orthorhombic Zn<sub>5</sub>CdO<sub>6</sub> in C222, No. 21, neutral V<sub>Zn</sub> (site 2 of 3), 24-atom cell by HSE06 => calculated widest gap in the density of states around E<sub>F</sub> 0.872 eV, calculated E<sub>gap</sub> (HOMO-LUMO) 0.843 eV, total magnetic moment per cell 2 μ_B, largest single-site spin moment (m<sub>max</sub>) 0.465 μ_B
tetragonal AlCuTe<sub>2</sub> in I-42d, No. 122 by MS-PBEl => calculated widest gap in the density of states around E<sub>F</sub> 1.499 eV, calculated E<sub>gap</sub> (HOMO-LUMO) 1.499 eV; vs experiment: band gap = 2.06 eV (approximate)
RbPtO6I in P312 by Hartree-Fock => calculated widest gap in the density of states around E<sub>F</sub> 13.09 eV, calculated E<sub>gap</sub> (HOMO-LUMO) 13.09 eV
cubic La<sub>2</sub>CaO<sub>4</sub> in Fd-3m, No. 227, neutral V<sub>La</sub>, 28-atom cell by HSE06 => calculated widest gap in the density of states around E<sub>F</sub> 2.722 eV, calculated E<sub>gap</sub> (HOMO-LUMO) 0.360 eV, total magnetic moment per cell 3 μ_B, largest single-site spin moment (m<sub>max</sub>) 0.525 μ_B
monoclinic CdMgSe<sub>2</sub> in Cm, No. 8, Ag<sub>Cd</sub> (site 2 of 2), 1 in 8 by HSE06 => calculated widest gap in the density of states around E<sub>F</sub> 1.800 eV, total magnetic moment per cell 0.999 μ_B, largest single-site spin moment (m<sub>max</sub>) 0.192 μ_B
orthorhombic AlNi<sub>2</sub>Hf<sub>2</sub>Sb in Fdd2, No. 43 by CAM-B3LYP => calculated widest gap in the density of states around E<sub>F</sub> 2.838 eV, calculated E<sub>gap</sub> (HOMO-LUMO) 2.838 eV
LaAuS2 in Pbcm, neutral S interstitial, 32-atom cell by HSEsol => calculated widest gap in the density of states around E<sub>F</sub> 1.938 eV, calculated E<sub>gap</sub> (HOMO-LUMO) 1.938 eV
triclinic CaNa<sub>2</sub>P<sub>2</sub>O<sub>7</sub> in P-1, No. 2, Si<sub>P</sub> (site 2 of 2), 1 in 8 by HSE06 => calculated widest gap in the density of states around E<sub>F</sub> 4.668 eV, calculated E<sub>gap</sub> (HOMO-LUMO) 2.054 eV, total magnetic moment per cell 1 μ_B, largest single-site spin moment (m<sub>max</sub>) 0.471 μ_B